Simulation summary

magnesia [Fm-3m, cubic], PKA on the Mg sublattice, [-0.03 0.87 1] knock-on in a 184-atom cell at 0 K, 6-fold coordinated by O, launched 41° from the vector to a bonded neighbour, initial line of flight passing 0.2 Å from the Mg atom 3.0 Å ahead
functional: r2SCAN molecular dynamics
greatest kinetic energy of any other atom (after a recoil of 39.1 eV): 19.8 eV
greatest kinetic energy of any other atom (after a recoil of 42.8 eV): 23.2 eV

gas-phase electron–TiHF3 collision process yielding the TiHF2⁺ fragment ion, a neutral F atom and 2 free electrons
functional: B2GP-PLYP-D3(BJ)//ωB97X-D3(BJ)
remark: not checked against measurements
thermochemical threshold energy at 0 K: 14.93 eV

one fluorine atom incorporated on the zirconium sublattice of ZrSi2 at 1.1 Å below the silicon-terminated (021) face, axes c < a < b, F relaxes off the site
functional: RPBE on rescaled rev-vdW-DF2 geometries
remark: the same calculation in rev-vdW-DF2 missed its lab check on pure metals; metastable, as the impurity lies over 1 eV lower away from the site
substitution energy (F taken from gaseous HF minus ½ H2, Zr returned to solid Zr): 4.52 eV
segregation energy (from the like site 4.6 Å deep, negative if this site is favored): -0.24 eV

gaseous Al(iPr)Cl2, name: dichloro(isopropyl)aluminium
functional: CCSD(T)//ωB97X-D3(BJ)
remark: not checked against measurements
adiabatic electron affinity: 0.91 eV
anion vertical detachment energy: 1.95 eV

diamond cubic Si [Fd-3m], Sb on Si's site next to interstitial C, charge +2, spin 1/2, about Cs symmetry, nucleus: Si with 1 C at 1.77 Å and 2 Si at 2.29 Å, 1.77 Å from the atom with the most spin
functional: HSE06 hybrid DFT
remark: the isotropic part lacks core polarization
isotropic ²⁹Si hyperfine coupling a: 38.2 MHz
axial ²⁹Si hyperfine coupling b (A∥ = a + 2b): 0.22 MHz

β-silicon nitride, Ta replacing Si, net charge 0, electron spin 1/2, roughly Cs local symmetry
functional: PBEsol on HSE06 geometries
net spin on all the N atoms: 0.28 electrons
net spin on all the Si atoms: 0.17 electrons
net spin on all the Ta atoms: 0.55 electrons

Rh single atom + V_Te(top) + V_Te(bottom), same column, in free-standing 1H-MoTe2 monolayer, at its adsorption site
functional: r2SCAN+rVV10
Bader charge of Rh: -0.27 e
Hirshfeld moment of Rh: 0.79 μB
net spin moment: 1 μB
shortest Rh-Mo distance: 2.57 Å

tetragonal (P42/nmc) HfO2 with Gd on 6.25% of the cation sites, Ce on 3.12% of the cation sites and compensating vacancies on 1.56% of the O sites, stress-free, one quasi-random Hf29Gd2CeO63 cell
functional: HSE06 hybrid DFT
remark: not checked against measurements; the tetragonal cell is distorted, and is tetragonal only on average
shortest edge of the pseudocubic cell: 5.113 Å
middle edge of the pseudocubic cell: 5.114 Å
longest edge of the pseudocubic cell: 5.195 Å

rutile SnO2 [P42/mnm], Ga on Sn's site, charge -1, no free-carrier scattering, 1e20 defects/cm³
functional: PBEsol (partly with r2SCAN force constants) + T-matrix and Boltzmann transport
remark: the same calculation in r2SCAN missed its lab check on dopants that give free carriers; the defect's scattering is probably a little low
mean phonon-defect scattering rate (1.5 THz): 0.50 ns⁻¹
mean phonon-defect scattering rate (2 THz): 1.6 ns⁻¹
mean phonon-defect scattering rate (3 THz): 13 ns⁻¹
mean phonon-defect scattering rate (4 THz): 28 ns⁻¹
mean phonon-defect scattering rate (6 THz): 13 ns⁻¹
mean phonon-defect scattering rate (8 THz): 22 ns⁻¹

an isolated pair of neutral C and S atoms, lowest electronic state found, head-on collision, by centre-of-mass energy
functional: scalar-relativistic Hartree-Fock
remark: not checked against measurements; the basis may hold a barely bound electron too tightly
distance of closest approach (at 3000 eV): 0.1731 Å

gas-phase reaction MoO(OMe)4 → MoO(OMe)3 + OMe
functional: a collision-limit estimate on ωB97M-V//PBE0-D3(BJ)
remark: not checked against measurements; unsure, as CCSD(T) disagrees
log10 of an upper bound on the high-pressure rate constant in s⁻¹ (200 °C): -7.7
log10 of an upper bound on the high-pressure rate constant in s⁻¹ (300 °C): -2.9
log10 of an upper bound on the high-pressure rate constant in s⁻¹ (400 °C): 0.5

K in place of Li at the 180° domain wall on (11-20) in R3c LiNbO3, the Y wall, charge 0, defect at (0.25, 0.25, 0.25) of the non-polar parent's rhombohedral cell, one defect per 82 Å² of wall
functional: HSE06 on r2SCAN+rVV10 geometries
remark: not checked against measurements
barrier for the wall to step through the defect (easier direction): 0.071 eV
barrier for the wall to step through the defect (harder direction): 0.148 eV
highest overall climb for the wall to pass the defect (easier direction): 0.307 eV
highest overall climb for the wall to pass the defect (harder direction): 0.308 eV
barrier for the same area of wall without the defect: 0.219 eV